First-principles data

DFT (r2SCAN) predicts that hexagonal KNa11 [P6/mmm, #191] has a CIELAB lightness of 98, a CIELAB red-green coordinate a* of 0.00, a CIE b* of 1 and a CIELAB chroma C* of 1.